{"formula": "wurtzite AlN", "sg": "P63mc", "case": "Be on Al's site next to Zr on Al's site, charge 0, atom: Be with 4 N at 1.78 to 1.92 Å, part of the defect", "xc": "HSE06 ΔSCF on r2SCAN geometries", "remark": "such values missed their lab check, which had only other elements", "Be 1s XPS chemical shift vs. Be on the Al site (q = -1) [eV]": 0.64}
{"formula": "CuAu-I ordered InGaAs₂", "sg": "P4̄m2", "case": "Be(Ga)–v(As) complex, In and Ga in alternate (001) planes (the real alloy is mostly random), charge 0, atom: Be with 3 As at 2.21 to 2.23 Å, part of the defect", "xc": "r2SCAN ΔSCF", "remark": "such values missed their lab check, which had only other elements; one k-point can split like atoms by about 0.3 eV", "Be 1s XPS chemical shift vs. Be on the Ga site (q = -1) [eV]": 0.54}
{"formula": "wurtzite GaN", "sg": "P63mc", "case": "As on N's site next to Be on Ga's site, charge +1, atom: Be with 3 N at 1.68 to 1.74 Å and 1 As at 2.21 Å, part of the defect", "xc": "HSE06 ΔSCF on r2SCAN geometries", "remark": "such values missed their lab check, which had only other elements", "Be 1s XPS chemical shift vs. Be on the Ga site (q = -1) [eV]": 0.88}